Relaxed structures from a DFT study of interstitial F at the Si core of the 90° Shockley partial in SiC (F-43m)

They can include metastable forms and reference structures, such as a clean host or a free molecule. Learned potentials proposed many of the starting structures, and made any amorphous part.

The defect in the dipole's cell (C288FSi288, charge +1), relaxed in r2SCAN:
577
Lattice="15.0888 -15.1411 0.0158 16.9147 15.1411 -0.0209 0 0 12.3218" pbc="T T T"
C 15.687 -12.922 0.029
Si 17.428 -12.268 0.042
C 12.05 -10.416 0.019
C 17.382 -10.386 0.022
Si 13.83 -9.778 0.019
Si 19.132 -9.725 0.015
C 8.447 -7.873 0.023
C 13.824 -7.884 0.009
Si 15.608 -7.251 0.008
Si 10.25 -7.248 0.008
Si 22.702 -4.786 0.019
Si 6.664 -4.615 0.022
C 22.755 -2.901 0.021
C 27.843 -2.921 0.011
C 6.665 -2.626 0.026
Si 2.869 -2.186 0.037
Si 0.768 0.327 0.033
C 27.259 2.158 0.013
C 5.815 2.358 0.034
Si 29.033 2.829 0.005
C 12.844 4.725 -0.007
C 18.158 4.742 -0.002
C 23.549 4.691 0.033
Si 25.35 5.336 0.011
Si 14.618 5.36 -0.005
Si 19.957 5.37 0.006
C 9.34 7.236 -0.007
C 14.63 7.241 0.003
C 19.982 7.277 0.006
Si 11.104 7.846 0.016
Si 16.398 7.884 0
Si 21.777 7.921 0.013
C 11.082 9.708 0.045
C 16.363 9.772 0
C 21.775 9.85 0.007
Si 12.827 10.351 0.007
Si 18.129 10.412 0.002
C 18.028 12.301 0
Si 14.465 12.906 -0.009
C 2.559 -0.301 0.086
Si 23.542 2.762 0.068
Si 24.524 -2.326 0.17
Si 5.991 0.514 0.245
C 25.054 -0.502 0.609
C 26.584 -0.496 1.323
Si 8.224 0.495 1.274
C 16.489 -7.88 1.549
C 21.773 -7.876 1.538
Si 23.546 -7.294 1.547
Si 18.259 -7.242 1.548
C 12.978 -5.358 1.543
C 18.296 -5.364 1.539
Si 9.398 -4.692 1.53
Si 14.782 -4.732 1.54
Si 20.071 -4.75 1.542
C 20.156 -2.867 1.533
C 9.48 -2.795 1.498
C 14.895 -2.841 1.536
Si 11.356 -2.187 1.522
Si 16.709 -2.204 1.53
C 22.175 -0.379 1.486
C 11.653 -0.307 1.516
C 16.945 -0.318 1.515
Si 13.457 0.323 1.522
Si 18.769 0.314 1.491
Si 30.152 0.311 1.528
C 13.626 2.207 1.524
C 18.962 2.204 1.523
C 8.405 2.333 1.488
Si 15.415 2.845 1.527
Si 20.796 2.811 1.532
Si 10.172 2.892 1.511
C 15.487 4.731 1.535
C 20.848 4.718 1.543
C 26.241 4.67 1.545
C 10.208 4.755 1.522
Si 6.684 5.414 1.516
Si 11.977 5.359 1.535
Si 17.272 5.369 1.537
C 17.292 7.261 1.541
Si 13.743 7.863 1.544
Si 19.075 7.899 1.544
C 13.711 9.741 1.549
C 19.049 9.797 1.542
Si 15.46 10.391 1.54
Si 20.831 10.45 1.545
C 15.365 12.277 1.532
Si 17.099 12.931 1.539
C 16.86 14.822 1.546
C 13.038 -12.936 1.56
Si 14.795 -12.292 1.569
C 14.73 -10.404 1.56
C 20.009 -10.332 1.555
Si 11.129 -9.806 1.56
Si 16.494 -9.763 1.562
C 11.134 -7.891 1.553
Si 12.933 -7.258 1.55
Si 7.549 -7.219 1.564
C 23.543 -5.448 1.555
C 7.567 -5.275 1.558
Si 25.293 -4.842 1.623
C 3.836 -2.796 1.568
Si 21.929 -2.27 1.55
Si 26.963 -2.332 1.558
Si 5.62 -2.089 1.593
Si 3.393 0.355 1.628
C 3.226 2.245 1.566
Si 26.262 2.729 1.559
Si 4.933 2.956 1.567
Si 22.655 5.338 1.57
C 11.984 7.225 1.55
C 22.672 7.268 1.555
C 25.263 -3 1.714
C 5.18 -0.234 1.717
C 24.381 2.111 1.659
Si 23.921 0.234 1.87
C 8.99 -0.276 2.89
Si 8.592 -2.12 3.025
C 19.554 -0.333 3.047
C 29.262 -0.339 3.025
Si 10.786 0.345 3.03
Si 21.345 0.271 3.015
Si 27.39 0.263 2.972
C 10.992 2.223 3.046
Si 7.549 2.97 3.04
C 15.693 -12.923 3.112
Si 17.436 -12.274 3.122
C 12.046 -10.424 3.098
C 17.382 -10.392 3.105
Si 13.827 -9.783 3.097
Si 19.133 -9.739 3.103
C 8.444 -7.877 3.102
C 13.825 -7.889 3.089
C 19.126 -7.874 3.091
Si 15.608 -7.255 3.088
Si 20.893 -7.268 3.083
Si 10.244 -7.241 3.094
C 15.654 -5.367 3.079
C 20.906 -5.413 3.082
C 10.275 -5.322 3.085
Si 22.672 -4.845 3.089
Si 12.096 -4.716 3.084
Si 17.438 -4.733 3.079
Si 6.652 -4.628 3.103
C 22.68 -3.02 3.086
C 27.844 -2.909 3.106
C 12.187 -2.816 3.084
C 17.546 -2.847 3.07
C 6.643 -2.654 3.107
Si 2.858 -2.189 3.109
Si 14.037 -2.201 3.075
Si 19.335 -2.222 3.07
C 2.566 -0.302 3.144
C 14.268 -0.316 3.07
Si 0.781 0.326 3.106
Si 16.096 0.323 3.061
C 16.277 2.21 3.063
C 21.658 2.161 3.094
C 27.234 2.163 3.073
C 5.792 2.375 3.101
Si 12.773 2.844 3.061
Si 18.084 2.842 3.065
Si 29.02 2.818 3.072
C 12.837 4.724 3.074
C 18.156 4.737 3.074
C 23.545 4.688 3.132
C 7.566 4.812 3.051
Si 25.35 5.332 3.092
Si 9.338 5.388 3.064
Si 14.612 5.357 3.075
Si 19.955 5.363 3.082
C 9.337 7.242 3.075
C 14.626 7.238 3.082
C 19.978 7.27 3.083
Si 11.106 7.839 3.097
Si 16.395 7.88 3.081
Si 21.772 7.913 3.091
C 11.09 9.691 3.127
C 16.359 9.768 3.08
C 21.765 9.839 3.085
Si 12.825 10.352 3.095
Si 18.123 10.408 3.08
C 18.021 12.296 3.076
Si 14.458 12.914 3.064
Si 23.531 2.761 3.187
Si 24.36 -2.349 3.266
Si 5.938 0.525 3.272
C 23.847 -0.514 3.731
Si 8.061 0.506 4.291
C 22.309 -0.5 4.401
C 13.023 -12.94 4.636
Si 14.789 -12.298 4.646
C 14.726 -10.409 4.64
Si 11.147 -9.786 4.638
Si 16.492 -9.767 4.641
C 11.145 -7.881 4.63
C 16.487 -7.884 4.631
C 21.775 -7.877 4.625
Si 12.939 -7.255 4.627
Si 23.547 -7.287 4.633
Si 7.545 -7.228 4.643
Si 18.256 -7.247 4.629
C 12.985 -5.36 4.616
C 18.291 -5.371 4.622
C 23.546 -5.433 4.641
C 7.552 -5.292 4.64
Si 20.065 -4.764 4.62
Si 9.372 -4.668 4.625
Si 14.786 -4.733 4.616
C 20.143 -2.892 4.615
C 3.802 -2.824 4.641
C 14.902 -2.845 4.605
C 9.405 -2.735 4.618
Si 21.912 -2.328 4.608
Si 26.958 -2.275 4.637
Si 11.303 -2.161 4.628
Si 16.711 -2.204 4.606
C 26.729 -0.382 4.557
C 11.55 -0.275 4.629
C 16.943 -0.318 4.593
Si 13.427 0.336 4.608
Si 18.747 0.318 4.588
Si 30.129 0.307 4.588
C 13.63 2.216 4.6
C 18.949 2.208 4.607
C 8.419 2.315 4.561
Si 15.421 2.845 4.603
Si 20.775 2.823 4.618
Si 26.332 2.808 4.644
Si 10.183 2.895 4.588
C 15.49 4.732 4.613
C 20.839 4.725 4.627
C 26.275 4.714 4.628
C 10.207 4.759 4.601
Si 6.689 5.408 4.605
Si 11.98 5.364 4.618
Si 17.273 5.366 4.615
C 11.984 7.228 4.633
C 17.289 7.256 4.62
C 22.665 7.266 4.636
Si 13.746 7.863 4.625
Si 19.069 7.889 4.623
C 13.715 9.736 4.628
C 19.036 9.784 4.621
Si 15.46 10.393 4.619
Si 20.813 10.426 4.624
C 15.363 12.283 4.611
Si 17.1 12.931 4.616
C 16.856 14.823 4.611
C 20.017 -10.352 4.65
Si 25.302 -4.831 4.682
C 25.278 -2.978 4.74
Si 5.567 -2.138 4.652
C 5.131 -0.275 4.744
Si 3.383 0.344 4.683
C 24.552 2.143 4.745
C 3.234 2.237 4.651
Si 4.954 2.926 4.652
Si 22.646 5.346 4.652
Si 24.984 0.258 4.958
C 7.805 -0.284 6.009
Si 21.518 0.263 6.043
C 10.282 -5.33 6.148
Si 12.103 -4.722 6.149
C 12.214 -2.83 6.13
C 17.551 -2.842 6.148
Si 14.054 -2.199 6.137
Si 19.346 -2.217 6.144
Si 8.323 -2.141 6.101
C 14.317 -0.316 6.114
C 19.641 -0.334 6.089
C 29.349 -0.341 6.145
Si 16.11 0.325 6.123
Si 27.557 0.262 6.093
C 16.283 2.213 6.142
C 21.69 2.162 6.135
C 11.075 2.344 6.134
Si 18.084 2.847 6.146
Si 7.582 2.933 6.117
Si 12.829 2.898 6.142
C 7.573 4.786 6.136
Si 9.341 5.384 6.143
C 15.692 -12.924 6.189
Si 17.435 -12.274 6.193
C 12.05 -10.419 6.18
C 17.384 -10.391 6.183
Si 13.83 -9.78 6.179
Si 19.135 -9.734 6.178
C 8.444 -7.875 6.183
C 13.826 -7.888 6.169
C 19.134 -7.865 6.171
Si 15.608 -7.253 6.168
Si 20.905 -7.253 6.165
Si 10.246 -7.245 6.167
C 15.654 -5.364 6.158
C 20.929 -5.381 6.166
Si 22.702 -4.788 6.18
Si 6.602 -4.692 6.182
Si 17.439 -4.729 6.158
C 22.755 -2.903 6.182
C 27.843 -2.921 6.173
C 6.522 -2.796 6.184
Si 2.864 -2.197 6.191
C 2.576 -0.309 6.219
Si 0.777 0.324 6.184
Si 6.028 0.372 6.224
Si 10.935 0.496 6.245
C 27.258 2.158 6.175
C 5.863 2.263 6.177
Si 23.541 2.76 6.228
Si 29.032 2.827 6.166
C 18.154 4.737 6.157
C 23.547 4.689 6.193
C 12.867 4.761 6.157
Si 25.349 5.335 6.171
Si 14.631 5.377 6.157
Si 19.951 5.359 6.165
C 9.339 7.236 6.155
C 14.636 7.253 6.164
C 19.968 7.259 6.167
Si 11.104 7.848 6.176
Si 16.401 7.888 6.161
Si 21.757 7.893 6.174
C 11.082 9.709 6.207
C 16.362 9.774 6.161
C 21.732 9.796 6.167
Si 12.827 10.352 6.168
Si 18.125 10.409 6.162
C 18.024 12.299 6.16
Si 14.466 12.906 6.153
Si 24.524 -2.327 6.332
C 25.052 -0.502 6.772
Si 8.866 0.503 7.322
C 26.583 -0.497 7.485
C 9.437 -2.734 7.595
C 22.172 -0.379 7.647
Si 18.775 0.316 7.645
C 8.458 2.303 7.635
C 13.041 -12.936 7.721
Si 14.798 -12.293 7.727
C 14.731 -10.405 7.72
C 20.021 -10.366 7.71
Si 11.129 -9.808 7.718
Si 16.494 -9.765 7.719
C 11.135 -7.894 7.707
C 16.489 -7.881 7.71
C 21.774 -7.889 7.703
Si 12.935 -7.26 7.705
Si 23.545 -7.298 7.708
Si 7.548 -7.225 7.727
Si 18.258 -7.242 7.707
C 23.543 -5.451 7.718
C 12.982 -5.362 7.692
C 18.295 -5.363 7.7
C 7.558 -5.287 7.716
Si 9.382 -4.669 7.666
Si 14.785 -4.731 7.694
Si 20.07 -4.749 7.703
C 20.154 -2.865 7.695
C 3.821 -2.81 7.737
C 14.902 -2.839 7.681
Si 21.928 -2.27 7.711
Si 26.963 -2.332 7.72
Si 11.377 -2.158 7.652
Si 16.715 -2.2 7.682
C 11.828 -0.306 7.661
C 16.957 -0.314 7.661
Si 13.557 0.329 7.671
Si 30.16 0.311 7.69
Si 3.409 0.351 7.735
C 3.242 2.237 7.718
C 13.663 2.221 7.68
C 18.965 2.205 7.681
Si 26.261 2.729 7.72
Si 20.797 2.811 7.692
Si 4.964 2.914 7.694
Si 10.214 2.943 7.673
Si 15.439 2.854 7.687
C 15.5 4.739 7.695
C 20.848 4.717 7.704
C 26.24 4.67 7.707
C 10.22 4.788 7.693
Si 22.655 5.336 7.732
Si 6.691 5.397 7.676
Si 11.992 5.379 7.697
Si 17.279 5.373 7.698
C 11.989 7.239 7.713
C 17.293 7.263 7.702
C 22.67 7.262 7.716
Si 13.749 7.872 7.706
Si 19.073 7.895 7.705
C 13.714 9.747 7.711
C 19.042 9.792 7.705
Si 15.463 10.395 7.703
Si 20.821 10.433 7.708
C 15.37 12.281 7.695
Si 17.107 12.932 7.701
C 16.879 14.823 7.707
Si 25.292 -4.843 7.785
Si 5.605 -2.155 7.753
C 5.268 -0.261 7.802
C 24.38 2.111 7.82
C 25.263 -3 7.876
Si 23.919 0.234 8.032
C 9.274 -0.274 9.03
Si 27.392 0.264 9.132
C 13.825 -7.888 9.248
C 19.127 -7.879 9.245
Si 15.607 -7.253 9.247
Si 20.892 -7.269 9.241
Si 10.247 -7.242 9.242
C 15.652 -5.363 9.238
C 20.905 -5.414 9.242
C 10.281 -5.323 9.216
Si 12.105 -4.721 9.226
Si 17.436 -4.729 9.238
C 22.678 -3.02 9.248
C 12.216 -2.826 9.207
C 17.543 -2.842 9.23
Si 14.064 -2.195 9.22
Si 19.333 -2.218 9.231
Si 8.675 -2.114 9.179
C 14.353 -0.312 9.225
C 19.551 -0.33 9.209
C 29.267 -0.338 9.186
Si 11.022 0.338 9.169
Si 16.139 0.326 9.221
Si 21.343 0.273 9.177
C 11.043 2.236 9.203
C 16.295 2.215 9.227
C 27.235 2.164 9.233
Si 18.094 2.847 9.227
Si 29.022 2.819 9.232
Si 7.583 2.915 9.178
Si 12.815 2.86 9.219
C 12.854 4.736 9.234
C 18.163 4.742 9.237
C 7.569 4.771 9.212
Si 9.337 5.388 9.227
Si 14.626 5.366 9.236
Si 19.96 5.367 9.244
C 9.334 7.24 9.241
C 14.633 7.246 9.244
C 19.982 7.275 9.245
Si 16.401 7.886 9.243
C 16.365 9.775 9.243
C 21.772 9.845 9.247
Si 18.13 10.413 9.245
C 18.032 12.305 9.244
Si 14.46 12.915 9.226
C 15.7 -12.922 9.269
Si 17.44 -12.274 9.276
C 12.046 -10.424 9.257
C 17.384 -10.395 9.26
Si 13.827 -9.782 9.257
Si 19.134 -9.745 9.251
C 8.446 -7.875 9.264
Si 22.671 -4.846 9.25
Si 6.664 -4.62 9.263
C 27.846 -2.907 9.268
C 6.667 -2.647 9.27
Si 2.875 -2.19 9.278
C 2.627 -0.292 9.301
Si 0.805 0.33 9.263
C 21.658 2.162 9.256
C 5.812 2.327 9.268
Si 23.53 2.762 9.349
C 23.545 4.689 9.294
Si 25.35 5.333 9.254
Si 11.106 7.84 9.259
Si 21.777 7.917 9.253
C 11.09 9.691 9.289
Si 12.826 10.354 9.257
Si 24.359 -2.349 9.428
Si 5.67 0.527 9.388
C 23.845 -0.513 9.892
F 7.186 0.008 9.918
C 22.306 -0.5 10.563
Si 8.671 0.528 10.565
C 9.507 -2.795 10.734
C 26.729 -0.382 10.716
Si 30.135 0.309 10.745
C 8.436 2.313 10.727
Si 10.214 2.911 10.746
C 13.026 -12.939 10.795
Si 14.791 -12.296 10.806
C 14.726 -10.407 10.8
C 20.014 -10.343 10.797
Si 11.147 -9.784 10.797
Si 16.492 -9.766 10.799
C 11.145 -7.878 10.786
C 16.486 -7.882 10.789
C 21.775 -7.879 10.779
Si 12.939 -7.253 10.786
Si 23.546 -7.286 10.796
Si 7.551 -7.218 10.807
Si 18.255 -7.246 10.785
C 12.983 -5.357 10.773
C 18.289 -5.37 10.78
C 23.545 -5.433 10.803
C 7.573 -5.273 10.8
Si 20.063 -4.762 10.78
Si 25.301 -4.83 10.843
Si 9.406 -4.694 10.767
Si 14.785 -4.73 10.776
C 20.14 -2.89 10.776
C 3.836 -2.802 10.814
C 14.901 -2.84 10.768
Si 21.91 -2.327 10.769
Si 26.958 -2.275 10.797
Si 11.386 -2.186 10.755
Si 16.712 -2.2 10.771
Si 5.612 -2.099 10.834
C 11.73 -0.305 10.752
C 16.949 -0.314 10.771
Si 13.516 0.327 10.761
Si 18.751 0.321 10.758
C 3.227 2.247 10.814
C 13.646 2.213 10.765
C 18.952 2.211 10.773
Si 15.432 2.849 10.768
Si 20.778 2.827 10.781
Si 26.332 2.808 10.805
Si 4.941 2.946 10.821
C 15.496 4.735 10.776
C 20.843 4.731 10.79
C 26.276 4.715 10.79
C 10.215 4.761 10.763
Si 6.689 5.406 10.756
Si 11.987 5.365 10.777
Si 17.279 5.371 10.778
Si 22.65 5.352 10.815
C 11.987 7.227 10.795
C 17.295 7.262 10.782
C 22.672 7.277 10.798
Si 13.748 7.863 10.785
Si 19.078 7.899 10.785
C 13.716 9.737 10.79
C 19.051 9.796 10.785
Si 15.462 10.395 10.782
Si 20.833 10.446 10.788
C 15.367 12.285 10.772
Si 17.104 12.934 10.779
C 16.87 14.826 10.767
C 25.278 -2.978 10.901
Si 3.368 0.359 10.901
C 24.553 2.144 10.906
C 5.148 -0.223 10.983
Si 24.984 0.259 11.118
C 9.109 -0.269 12.145
Si 21.518 0.263 12.207
C 19.132 -7.859 12.327
Si 20.904 -7.249 12.322
C 15.651 -5.362 12.321
C 20.929 -5.379 12.324
C 10.29 -5.341 12.314
Si 12.108 -4.727 12.316
Si 17.437 -4.73 12.32
C 12.222 -2.833 12.307
C 17.547 -2.842 12.313
Si 14.057 -2.203 12.311
Si 19.345 -2.217 12.308
Si 8.639 -2.129 12.264
C 14.306 -0.318 12.313
C 19.641 -0.334 12.257
C 29.35 -0.341 12.3
Si 10.905 0.344 12.277
Si 16.105 0.324 12.307
Si 27.557 0.263 12.251
C 11.011 2.229 12.29
C 16.28 2.213 12.311
C 21.691 2.163 12.298
Si 12.791 2.849 12.304
Si 18.084 2.849 12.311
Si 7.56 2.962 12.289
C 7.571 4.804 12.288
Si 9.342 5.385 12.306
